Calculated properties

| formula | symmetry | case | method | remark | result |
|---|---|---|---|---|---|
| Br2CSc2 | #164 | - | r²SCAN | - | density 4.21 g/cm³; energy above competing phases -58 meV/atom; cohesive energy 5.17 eV/atom |
| CrFe4Mn3Ti3Zr(11-26) | #160 | - | r²SCAN | - | surface energy 2.26 J/m2 |
| BiCu(CO3)2 | P212121 | - | r2SCAN+rVV10 | - | calculated band gap 2.29 eV |
| Ga2N4NiZr | #166 | - | r²SCAN | - | formation energy -0.57 eV/atom |
| Zn4P2S | P43212 | (100) surface | r2SCAN+rVV10 | - | ionization energy 4.69 eV |
| BaCe2N2O2 | #166 | - | r²SCAN | - | volume 16.6 Å³/atom |
| AsF3MnPt2 | #74 | - | r2SCAN+rVV10 | the magnetic order is undecided | net magnetic moment 0.58 μB/atom |
| Ag2O5SiZn2 | #14 | - | r²SCAN | - | formation energy -1.57 eV/atom |
| AlGaSe4Zn(100) | #82 | - | r2SCAN+rVV10 | - | surface energy 0.65 J/m2 |
| NbNi2O5 | #60 | - | r2SCAN+U | - | net magnetic moment 0.00 μB/atom |
| O7SnTiW | #4 | - | r2SCAN+rVV10 | - | density 6.73 g/cm³; energy above competing phases 17 meV/atom; cohesive energy 6.19 eV/atom |
| Cu2O5Ti | #12 | - | r²SCAN | - | largest atomic moment 0.82 μB; magnetisation 0.00 T; lead of parallel spins over the best other order -114 meV per magnetic atom |
| Au2MnZr | #129 | - | r²SCAN | - | energy above competing phases 40 meV/atom; cohesive energy 4.44 eV/atom; states at Fermi level 0.41 per eV per atom |
| BaGa5Si3 | P4/nmm | - | r²SCAN | - | formation energy -0.12 eV/atom |
| Al2MoO6 | #60 | - | r²SCAN | - | density 4.69 g/cm³; cohesive energy 6.02 eV/atom |
| Cu8O11 | #43 | double counting: following, bands: pbesol, kelvin: 600 | PBEsol+DMFT at 600 K, paramagnetic | - | paramagnet's gap by DMFT 0.0 eV; mass enhancement by DMFT 1.65; electronic heat capacity coefficient γ by DMFT, per formula unit 30.7 mJ/(mol K²); paramagnet's largest lasting local moment along one axis by DMFT 0.27 μB; largest instantaneous local moment along one axis by DMFT 0.88 μB |
| GaO6Y3 | #73 | - | r2SCAN+U | - | density 5.21 g/cm³ |
| BaHfLa3O12ScY2 | #2 | - | r²SCAN | - | volume 14.6 Å³/atom |
| CoCs3Fe3O8 | #1 | - | the RPA on the spins' coupling (on r2SCAN+U's orbitals) | - | lead of parallel spins by the RPA -494 meV per magnetic atom |
| BGeO5Sc | #194 | - | r²SCAN | - | net magnetic moment 0.00 μB/atom |
| AlBiMnSc2 | #194 | - | r2SCAN+rVV10 | - | calculated band gap 0.00 eV |
| Ba4Sb2Te | #122 | light: 638, lifetime: 1, gap: HSE06, bands: semilocal | a photovoltaic cell's simulation (drift-diffusion, with HSE06's gap and AMSET on r2SCAN's bands) | - | cell efficiency under the laser at 638 nm 43.0 %; open-circuit voltage under the laser at 638 nm 1.02 V; short-circuit current per watt under the laser at 638 nm 512 mA/W; fill factor under the laser at 638 nm 83 % |
| La2PtSe | #63 | - | derived from ABINIT (r2SCAN) and from the RPA on formation and cohesion (on r2SCAN's orbitals) | - | excess of the RPA's formation energy over the functional's 0.14 eV per atom |
| V3CrNi8 | Fmmm | - | GGA-PBEsol | - | formation energy -0.22 eV/atom |